r2SCAN+U shifted to the HSE06 gap run on Gd₂Ni₂O₅ (P4/mmm, tetragonal) finished: calculated energy difference ΔE (absorption onset minus band gap) = 0.78 eV, direct absorption edge (α = 10 μm⁻¹) = 3.48 eV, direct absorption coefficient at 589 nm = 0.00 per μm, η_max of an ideal 0.5 μm thick solar cell (direct transitions only) = 5.2 %
r2SCAN shifted to the HSE06 gap run on AgRuO4F (C2/m) finished: calculated energy difference ΔE (absorption onset minus band gap) = 0.04 eV, direct absorption edge (α = 10 μm⁻¹) = 0.85 eV, direct absorption coefficient at 589 nm = 24 per μm, η_max of an ideal 0.5 μm thick solar cell (direct transitions only) = 16.2 %